Simulation summary

Al2AsIn4P3Sb2 (space group R3), -0.75% (10-10) biaxial strain by evGW@r²SCAN => calculated band gap 0.5 eV
SrSbAsO6 (space group P312) by HSEsol => calculated band gap 4.9 eV
Ga5Ni2Pt2Ru (space group P4mm) by DFT-PBEsol => calculated band gap 0.0 eV
AgFeIr2 (space group Fm-3m) by DFT-HSE06 => calculated band gap 0.0 eV
Si13C (space group Imm2), at 10 GPa by BLYP => calculated band gap 0.0 eV
C4H6N2Te2Ge (space group Pmmn), at 3 GPa by HSE06+D3(BJ) => calculated band gap 2.8 eV
AuCu3S2 (space group R32) by mBJ => calculated band gap 1.5 eV
CrIr3 (space group Pm-3m) by DFT-HSE06 (remark: doubtful) => calculated band gap 0.0 eV
Au2Ba2Sn (space group C2/c) by DFT-r2SCAN => calculated band gap 0.0 eV
F3O3SeTl3 (space group R3m) by revPBE0 => calculated band gap 3.7 eV
CdZr3Se (space group Cmcm) by DFT-r2SCAN => calculated band gap 0.0 eV
Pb3Se3Te4Zn4 (space group R3m), same cell size and shape as Zn4Hg3Se3Te4 by DFT-HSE06 => calculated band gap 0.7 eV